DFT results

Task: estimate the r²SCAN result for ordered Sn0.25Ge0.375Si0.375 (P3m1).
Answer: enthalpy of formation 0.10 eV per atom

Task: estimate the r²SCAN result for the lutetium gallium oxide LuGaO3 (C2/m).
Answer: enthalpy of formation -2.97 eV per atom

Q: What does PET-MAD-S 1.6 (machine-learned potential) give for the sodium selenide Na2Se3 (Cmc21)?
A: The enthalpy of formation is -0.79 eV per atom.

In the lab, Au2Al (γ) shows a formation enthalpy of -104.7 kJ/mol.
Task: estimate the MACE-MPA-0 (machine-learned potential) result for MoSi2-type Au2Al (I4/mmm).
Answer: enthalpy of formation -0.31 eV per atom

Q: What does GGA-PBEsol give for Nb4P4Se3S (C2)?
A: The enthalpy of formation is -0.85 eV per atom.

Q: What does PET-OMat-S (machine-learned potential) give for the Ni-Au-Sn compound Ni2AuSn (Cmcm)?
A: The enthalpy of formation is -0.12 eV per atom.

Task: estimate the PBE+D3(BJ) result for the titanium chromium iodide TiCrI6 (R3).
Answer: enthalpy of formation -0.93 eV per atom

Q: What does MACE-MPA-0 (machine-learned potential) give for Be3CdS2Te2 (R3m)?
A: The enthalpy of formation is -0.51 eV per atom.

Q: What does r²SCAN give for Cd6SeTe5 (Cm) (remark: doubtful: it includes the strain energy of another functional's geometry)?
A: The enthalpy of formation is -0.58 eV per atom.

Q: What does LDA give for the copper magnesium phosphide Cu3Mg3P4 (P-43m) (remark: doubtful: it includes the strain energy of another functional's geometry)?
A: The enthalpy of formation is -0.14 eV per atom.

Q: What does GGA-PBEsol give for the potassium sodium palladium oxide KNaPd4O6 (R3m) (remark: doubtful: it includes the strain energy of another functional's geometry)?
A: The enthalpy of formation is -0.79 eV per atom.

Task: estimate the LDA result for As4P3I3 (Cm) (remark: doubtful: it includes the strain energy of another functional's geometry).
Answer: enthalpy of formation 0.11 eV per atom

Q: What does SevenNet-0 (machine-learned potential) give for VSnS4 (P2/m) (remark: doubtful: it includes the strain energy of another functional's geometry)?
A: The enthalpy of formation is -0.56 eV per atom.

Q: What does r²SCAN give for ordered Sn0.25Ge0.125Si0.625 (Pm)?
A: The enthalpy of formation is 0.11 eV per atom.

Q: What does r²SCAN give for AgAuHgSiTe4 (I-4)?
A: The enthalpy of formation is -0.10 eV per atom.

Q: What does GGA-PBE give for the tantalum molybdenum nitride TaMoN2 (Pmm2)?
A: The enthalpy of formation is -0.75 eV per atom.